Simulation summary

With rev-vdW-DF2 on r²SCAN+rVV10 geometries, we obtain for one CO molecule in regular-density glassy SiO2 (structure created by bond switching) (lowest-energy interstitial site of one cell, centre 3 Å from the nearest pristine host atom, shortest contact with the host C···O 2.97 Å) (remark: not checked against measurements; the glass is a bond-switching model) a solution energy (from the free gas, negative if bound) of -0.27 eV.
With HSE06 (partly with r²SCAN force constants) + T-matrix and Boltzmann transport, we obtain for sodium incorporated on the zinc sublattice (Na_Zn) in wurtzite zinc monoxide (charge state -1, free-carrier scattering neglected, defect concentration 1 × 10²⁰ cm⁻³) (remark: the same calculation in r2SCAN missed its lab check on dopants that give free carriers; the defect's scattering is probably a little low) a lattice thermal conductivity at 300 K (perpendicular to c) of 44.8 W/(m K) and a lattice thermal conductivity at 300 K (along c) of 45.7 W/(m K).
Calculations on an O atom (bonded to 1 In, 1 Ga and 1 Zn; 2.74 Å from the defect) at interstitial H (charge +1; as a hydroxyl; nearest metals Ga at 2.3 Å, Zn at 2.4 Å, Ga at 2.5 Å, Ga at 2.9 Å and In at 3.3 Å) in amorphous In-Ga-Zn-O (In:Ga:Zn = 2:1:2) with r2SCAN (remark: such values missed their lab check; a learned potential made the glass; includes a lasting rearrangement of the glass) yield a quadrupole coupling C_Q of ¹⁷O of 4.53 MHz and a field-gradient asymmetry η of 0.53.
With PBEsol, we obtain for V_Si-mediated Bi_Si diffusion in diamond cubic elemental silicon (path: the lowest for long-range travel, charge -1) (remark: a change of spin could lower the barrier; the same calculation in r2SCAN missed its lab check) a migration volume (positive if pressure raises the barrier) of -10.4 Å³, a slope of the migration barrier with tensile biaxial strain in the (001) plane (minimum over orientations) of 27 meV/%, a slope of the migration barrier with tensile biaxial strain in the (001) plane (maximum over orientations) of 157 meV/%, a slope of the migration barrier with tensile strain under uniaxial stress along [110] (minimum over orientations) of -27 meV/% and a slope of the migration barrier with tensile strain under uniaxial stress along [110] (maximum over orientations) of 86 meV/%.